compound; space group; case; functional; remark; result
O2 adsorbed on Ru(0001) precovered with 0.6 cymene per nm²; -; 1.59 nm² cell, cymene: p-cymene; rev-vdW-DF2; an adsorbed state may be short-lived; "net Bader charge on the adsorbate -0.84 e; work function change on adsorption 0.17 eV; highest harmonic wavenumber of the adsorbate 632 cm-1"
Ti2AlN (titanium aluminum nitride); P63/mmc, hexagonal; vacancy-mediated ruthenium diffusion, on the Al sublattice, in a pair with one Al vacancy; optB86b-vdW on r2SCAN geometries; "the same calculation in r2SCAN missed its lab check; diffusion in real samples may be far faster"; activation energy of diffusion with equilibrium vacancies (against bulk Al) 3.93 eV
cassiterite (stannic oxide); -; magnesium incorporated on the tin sublattice, defects of charge -2 at 1×10²⁰ cm⁻³, no scattering by free electrons or holes, mean over crystal directions; HSE06 (partly with r2SCAN force constants) + T-matrix and Boltzmann transport; "the same calculation in r2SCAN missed its lab check on dopants that give free carriers; the defect's scattering is probably a little low"; "lattice thermal conductivity at 200 K 58.0 W/(m K); lattice thermal conductivity at 400 K 28.4 W/(m K); lattice thermal conductivity at 600 K 18.8 W/(m K)"
ordered Ga0.125Al0.875N; Cm, monoclinic; titanium incorporated on the aluminum sublattice, alloy with ordered site occupancy, 4b crystallographic site with 4 adjacent nitrogen atoms, 1.89 Å away on average; DD-RSH-CAM; this method missed its lab check on levels; "zero phonon line (hole capture at charge 0) 3.85 eV; relaxation energy (hole capture at charge 0) 0.90 eV; mean phonon energy (hole capture at charge 0) 87 meV; lower bound on the Huang Rhys factor (hole capture at charge 0) 10.3; classical barrier to nonradiative capture (hole capture at charge 0) 2.43 eV; emission peak if radiative (hole capture at charge 0) 2.96 eV"
an adlayer of CH3O on Co/Si-terminated CoSi(100); -; 1.17 nm² cell; rev-vdW-DF2; "not checked against measurements; the surface itself rearranges; at best metastable in rev-vdW-DF2"; "mean formation energy per adsorbate (8.5 per nm², against CH4(g), H2O(g) and H2(g)) 0.46 eV; mean formation energy per adsorbate (10.2 per nm², against CH4(g), H2O(g) and H2(g)) 0.71 eV; mean formation energy per adsorbate (11.1 per nm², against CH4(g), H2O(g) and H2(g)) 0.87 eV"
FeB-type titanium monoboride; -; lattice constants b < c < a; r2SCAN + Boltzmann transport with electron-phonon scattering; "this method missed its lab check on Hall coefficients for a constant mean free path; so anisotropic that a polycrystal's value can lie far from the mean"; "ordinary weak-field Hall coefficient at 295 K (negative if electron-like) (field along a) 0.699 ×10⁻¹⁰ m³/C; ordinary weak-field Hall coefficient at 295 K (negative if electron-like) (field along b) 2.40 ×10⁻¹⁰ m³/C; ordinary weak-field Hall coefficient at 295 K (negative if electron-like) (field along c) 0.945 ×10⁻¹⁰ m³/C; ordinary weak-field Hall coefficient at 295 K (negative if electron-like) (averaged over directions) 1.35 ×10⁻¹⁰ m³/C; phonon-limited Hall mobility at 295 K (from the means over directions) 8.6 cm²/(V s)"
cobalt aluminide; Pm-3m, cubic; cleavage along the (111) plane, cleaved between atomic layers 0.81 Å apart, one surface Al-terminated and the other Co-terminated; r²SCAN; r2SCAN probably overstates the clean faces' magnetism; "traction (at a rigid opening of 0.15 Å) 21.1 GPa; traction (at a rigid opening of 0.3 Å) 32.3 GPa; traction (at a rigid opening of 0.45 Å) 33.9 GPa; traction (at a rigid opening of 0.6 Å) 35.2 GPa; traction (at a rigid opening of 0.8 Å) 33.2 GPa; traction (at a rigid opening of 1.05 Å) 28.6 GPa"
α-Al2O3 (0001) (hydroxylated, bridging OH: 15.3 nm⁻²); -; "Al atom (in AlHO; bonded to O, and to 3 O of the surface) of the adsorbed product of the step (O)2AlMe* + H2O → (O)2Al(OH)* + CH4 (earlier: AlMe3 monomer binds at O-H and loses Me as CH4, then the grafted group loses Me as CH4 to another O-H), surface coverage 0.73 nm⁻²"; r2SCAN ΔSCF on r2SCAN+rVV10 geometries; "its lab check passed, but had no case like this; the product may have lower forms"; "core-level Al 2p3/2 binding-energy shift (relative to the substrate's own line) 0.27 eV; initial-state part of the Al 2p3/2 shift (relative to the substrate's own line) -0.31 eV; final-state (screening) part of the Al 2p3/2 shift (relative to the substrate's own line) 0.58 eV"
amorphous multicomponent oxide with In, Ga and Zn cations in a mole ratio of 1:1:4; -; "O atom (bonded to 1 Ga and 3 Zn; 3.81 Å from the defect) at an O vacancy holding one H (charge -1; as H on metal; the missing O was bonded to 4 Zn; nearest metals Zn at 1.9 Å, Zn at 2.1 Å, Zn at 2.1 Å, Zn at 2.8 Å and Zn at 3.0 Å)"; r²SCAN; "not checked against measurements; a learned potential made the glass; it may ionize in a larger cell; metals trap two of the electrons, and in HSE06 such forms are almost never as stable as charge +1; without the cell's charged background, about 0.2 eV higher per unit of positive charge; with the core hole its sign may differ"; "initial-state O 1s binding-energy shift (relative to its element's mean in the defect-free film) 0.83 eV; initial-state O 1s binding-energy shift (relative to the same atom without the defect) 0.18 eV"
Mo(110)-(2×1)-O surface (0.5 ML, threefold hollow sites); -; reaction Ti(NMe2)4 → Ti(NMe2)3* + NMe2* (dissociative adsorption), 1.12 nm² supercell; rev-vdW-DF2//r2SCAN+rVV10; not checked against measurements; "adsorption energy before reaction (negative if bound) -1.71 eV; reaction energy (from the separated reactants to the product) -2.11 eV; reaction energy (from the separated reactants to the product, at the best site found) -2.97 eV"
single In atom on unsupported 1H-phase MoSe2 monolayer with a Mo vacancy and three of the Se atoms bonded to it also missing, cut from the upper face; -; as-landed position, atom supplied from below; r2SCAN+rVV10; -; "Bader charge of In 0.50 e; Hirshfeld moment of In 0.07 μB; net spin moment 1 μB; shortest In-Mo distance 3.31 Å"
ZrO2 (polar orthorhombic, No. 29) doped with Gd and Nb on 3.12% and 3.12% of the cation sites respectively; -; stress-free, one Zr30GdNbO64 SQS, homogeneous ferroelectric reversal, oxygen shifting across the cation planes via the Pbcm phase; r²SCAN; not checked against measurements; "switching barrier 139.7 meV per formula unit; energy of the reversed state relative to the start, with the dopants left in place 0.5 meV per formula unit; spontaneous polarization (half the charge switched along c) 68.1 μC/cm²"
clean W(110) surface; -; "reaction Zr(NMe2)4 → C8H23N4Zr* + H* (by C-H scission; Zr(NMe2)4 = tetrakis(dimethylamido)zirconium) at a full inhibitor layer of acetylacetone (enol) (bound by Hacac → C5H7O2* + ½ H2; 2.7 per nm²), surface cell area 1.48 nm²"; r2SCAN+rVV10; "not checked against measurements; a product has no bond to the surface, and might desorb"; reaction energy (from the separated reactants to the adsorbed products) 0.32 eV
β-Si3N4(0001) with NH2 and NH coverages of 6.0 and 6.0 nm⁻²; -; "band of the C-H stretch of CH3 bonded to N (the higher in wavenumber of 2 such; 2 modes per cell) at the reacting site after the step N-H* + SiMe2(NMe2)2 → N-SiMe2(NMe2)* + HNMe2, 1.5 nm² surface cell"; GGA-PBEsol; the product may have lower forms; mean length of the stretching bonds 1.110 Å
intermetallic La7Ir3; P63mc, hexagonal; structure optimized with r2SCAN; r²SCAN; -; "ballistic conductance per area (across the (0001) plane) 0.312 ×10¹⁵ S/m²; ballistic conductance per area (across the (10-10) plane) 0.232 ×10¹⁵ S/m²; ballistic conductance per area (across the (11-20) plane) 0.233 ×10¹⁵ S/m²; ballistic conductance per area (across the (10-11) plane) 0.296 ×10¹⁵ S/m²"
MgCo6Ge6 (magnesium cobalt germanide); P6/mmm, hexagonal; structure optimized with r2SCAN; GGA-PBEsol; -; "product ρλ of resistivity and mean free path (constant mean free path, along a) 51.9 ×10⁻¹⁶ Ω m²; product ρλ of resistivity and mean free path (constant mean free path, along c) 7.26 ×10⁻¹⁶ Ω m²; product ρλ of resistivity and mean free path (constant mean free path, from the conductivity's mean over directions) 17.0 ×10⁻¹⁶ Ω m²"
the gas-phase reaction TiCl2(NMe2)2 → TiCl2(NMe2) + NMe2; -; -; a collision-limit estimate on ωB97M-V//PBE0-D3(BJ); "not checked against measurements; unsure, as CCSD(T) disagrees"; "log10 of an upper bound on the high-pressure rate constant in s⁻¹ (200 °C) -12.5; log10 of an upper bound on the high-pressure rate constant in s⁻¹ (300 °C) -7.0; log10 of an upper bound on the high-pressure rate constant in s⁻¹ (400 °C) -3.1"
rhombohedral BTO; R3m, rhombohedral; carbon incorporated on the titanium sublattice, μi = μi(pure element) for every species; HSE; "a hybrid suits this metal reservoir poorly; not checked against measurements"; "formation energy with Fermi level in mid gap 6.60 eV; most stable charge with Fermi level in mid gap 0.00 e; formation energy with Fermi level at valence band top (charge +4) 2.91 eV; formation energy with Fermi level at valence band top (charge +3) 3.75 eV; formation energy with Fermi level at valence band top (charge 0) 6.60 eV"
alpha-quartz SiO2; P3221; Zr on Si's site next to a vacancy of O, charge +1, spin 1/2, about C1 symmetry, nucleus: O with 2 Si at 1.59 to 1.64 Å, 1.59 Å from the atom with the most spin; r2SCAN on HSE06 geometries; this charge is never the stable one; "quadrupole coupling eQVzz/h of ¹⁷O -4.88 MHz; net spin on the atom (in its Voronoi cell) 0.064 electrons"
surface reaction CH3CH2CH2C_ads → CH2CH2CH2C_ads + H_ads on single-crystal Ir(211); -; -; optB88-vdW//rev-vdW-DF2; the same calculation in rev-vdW-DF2 missed its lab check; activation barrier from the adsorbed reactant 0.39 eV
gas-phase ligand exchange AlCl3 + Al(N(CH3)2)3 → Al(N(CH3)2)Cl2 + Al(N(CH3)2)2Cl; -; -; collision theory for hard spheres 5 Å across; "not checked against measurements; no saddle was found, and the real rate may be far lower; the pair may be trapped as a complex"; "log10 of an upper bound on the rate constant in cm³ molecule⁻¹ s⁻¹ (100 °C, high-pressure limit) -9.6; log10 of an upper bound on the rate constant in cm³ molecule⁻¹ s⁻¹ (200 °C, high-pressure limit) -9.5; log10 of an upper bound on the rate constant in cm³ molecule⁻¹ s⁻¹ (300 °C, high-pressure limit) -9.5; log10 of an upper bound on the rate constant in cm³ molecule⁻¹ s⁻¹ (400 °C, high-pressure limit) -9.5"
an isolated pair of neutral Ca and Ir atoms; -; lowest electronic state found; scalar-relativistic r2SCAN; -; "highest occupied orbital energy (0.7 Å apart) -2.56 eV; highest occupied orbital energy (0.8 Å apart) -3.18 eV; highest occupied orbital energy (0.9 Å apart) -3.31 eV; highest occupied orbital energy (1 Å apart) -3.34 eV; highest occupied orbital energy (1.1 Å apart) -3.31 eV; highest occupied orbital energy (1.2 Å apart) -3.27 eV"
4H-SiC (P63mc) with a substitutional Sn concentration of 3.0×10²¹/cm³ (6.25% of C lattice sites); -; periodically repeated neutral dopants, h site coordinated by 4 Si, r2SCAN lattice constants of the pristine host, site symmetry 3m, no SOC; r²SCAN; not checked against measurements; calculated band gap of the undoped host 2.605 eV
wurtzite gallium(III) nitride; -; chromium incorporated on the gallium sublattice, lowest-energy configuration for each charge state; HSE; not checked against measurements; "lowest principal value of the elastic dipole (positive if it expands the crystal) (charge 0) -1.1 eV; middle principal value of the elastic dipole (positive if it expands the crystal) (charge 0) 0.3 eV; highest principal value of the elastic dipole (positive if it expands the crystal) (charge 0) 5.2 eV"
monoclinic hafnia; -; vacancy-carbon pair (v_{O}–C_{O}), charge 0, on the O site with 3 Hf at 2.04 to 2.14 Å and the O site with 4 Hf at 2.14 to 2.25 Å, atom: Hf with 5 O at 2.05 to 2.30 Å and 1 C at 2.08 Å, 2.1 Å from the defect; r2SCAN ΔSCF; "such values missed their lab check, which had only other elements; the frozen core may make Hf's shifts 10 to 20% too large"; "core-level Hf 4f binding-energy shift (relative to the perfect crystal) -1.05 eV; initial-state part of the Hf 4f shift (relative to the perfect crystal) -0.75 eV; final-state (screening) part of the Hf 4f shift (relative to the perfect crystal) -0.30 eV"
gas-phase reaction SiF3(OiPr) → SiHF3 + Me2CO; -; -; r2SCAN-D4//PBE0-D3(BJ); not checked against measurements; reaction enthalpy at 298 K 165.2 kJ/mol
natively oxidized Cu (modeled by Cu2O(100), 5.6 μ-OH/nm²) vs amorphous SiO2 (4.1 OH/nm²); -; initial uptake of methoxo(methyl)bis(methylcyclopentadienyl)hafnium with no inhibitor, at 10 Pa precursor; transition-state theory on HSE06-D3(BJ)//r2SCAN+rVV10 (no better than guessing on published processes); "r2SCAN+rVV10 missed its lab check on sticking probabilities; first steps on ideal surfaces, not a film's selectivity; one patch of a glass that a learned potential made; the reference surface relaxed to a lower form; the slab has a lower form; this approach missed its lab check on selectivity"; "log10 of the uptake rate on oxidised Cu over that on SiO2 (150 °C) -0.8; log10 of the uptake rate on oxidised Cu over that on SiO2 (250 °C) -1.8; log10 of the uptake rate on oxidised Cu over that on SiO2 (350 °C) -1.8"
wurtzite Al0.75Sc0.25N(0001) film sandwiched between two Cu(111) electrodes under short-circuit boundary conditions; -; 8 cation layers thick, ordered alloy with minority cations in zigzag chains, fcc Cu strained to match the film, abrupt interfaces, single domain; LDA on r2SCAN+rVV10 geometries; "the same calculation in r2SCAN+rVV10 missed its lab check; includes any change in the interface's bonding"; change in the electron barrier on polarization switching (pointing away from the electrode minus toward it) -0.02 eV
cubic aluminum arsenide; -; copper incorporated on the aluminum sublattice, q = -2, defect density 1×10²⁰ cm⁻³, without phonon-carrier scattering; HSE06 (partly with r2SCAN force constants) + T-matrix and Boltzmann transport; "the same calculation in r2SCAN missed its lab check on dopants that give free carriers; the defect's scattering is probably a little low"; "reduction of the lattice thermal conductivity at 300 K 59 %; added thermal resistivity at 300 K 14 m K/kW"
Si(110) covered with hydrogen except at the reacting site; -; band of the symmetric Si-H stretch of SiH3 bonded to Ge (2 modes per cell) at the reacting site after the step Si2H6(g) → SiH3* + SiH3* (at two bonded surface atoms (bare Ge and bare Ge)), 1.3 nm² surface cell; GGA-PBEsol; the product may have lower forms; mean length of the stretching bonds 1.501 Å
polar o-Hf0.25Zr0.75O2 with 3.12% of the cations replaced by Ce; -; zero pressure, one Zr24Hf7CeO64 SQS; GGA-PBEsol; not checked against measurements; mean optical permittivity 5.52
β-Ga2O3; C2/m; vacancy of O, charge +1, spin 1/2, on the O site with 3 Ga at a mean 1.91 Å, about Cs symmetry, nucleus: Ga with 5 O at 1.90 to 2.03 Å, 3.49 Å from the atom with the most spin, mean of 2 alike; HSE; this charge is never the stable one; "quadrupole coupling eQVzz/h of ⁶⁹Ga 28.6 MHz; field-gradient asymmetry η 0.37; net spin on the atom (in its Voronoi cell) 0.070 electrons; net s spin on the atom (in its PAW sphere) 0.005 electrons; net p spin on the atom (in its PAW sphere) 0.007 electrons; net d spin on the atom (in its PAW sphere) 0.005 electrons"